Calculated properties

formula, space group, system, method, remark, result
ZnCdMgTe3, "P3m1, no. 156", "Sb replacing Te (Sb_Te) (next to 4 Cd), 1 in every 18 substituted", DFT (PBE), "doubtful: the moment doesn't fit the electron count, so bands are partly filled on this k-mesh", calculated widest gap near the Fermi level 0.728 eV; calculated gap between filled and empty levels 0.000 eV
(010) NiFeB2 surface, "P21/m, no. 11", 7.5 Å slab, rev-vdW-DF2, doubtful, ionization potential 5.59 eV
PdSr2O3, "Immm, no. 71", "Fe replacing Pd (Fe_Pd), 1 in every 5 substituted", LAK, doubtful, net spin moment of the cell 4 μB
Li9PN2, R-3m, -, r2SCAN+D3(BJ), doubtful: the cell and its end members may not have kept one structure, energy of mixing from Li3N and Li3P in the P6/mmm structure 60.73 meV/atom